Computed values

DFT (PBEsol) run on MgTiFe4 (F-43m), -0.5% uniaxial strain along [111] (remark: doubtful) finished: net spin moment = 0.9 μB per atom